Computed values

B-substituted wurtzite GaN (12.5% cation-site substitution), stress-free, Ga42B6N48 SQS supercell, one configuration, monodomain / r²SCAN (remark: the same calculation in r2SCAN+rVV10 missed its lab check; functionals disagree widely) / piezo coefficient d33: 0.4 pm/V / d33,f piezo coefficient of a clamped thin film (c-axis direction): 0.10 pm/V
Pd2/W(110), lowest-energy structure found, unreacted with the surface / RPBE (remark: the same calculation in r2SCAN+rVV10 missed its lab check) / average adatom–adatom binding energy per atom of the cluster, isolated-adatom reference (positive = attractive): 0.01 eV / energy required to detach a single atom from the cluster onto the bare surface as an isolated adatom: 0.01 eV / E_b/n relative to isolated gas-phase atoms (positive = bound): 3.98 eV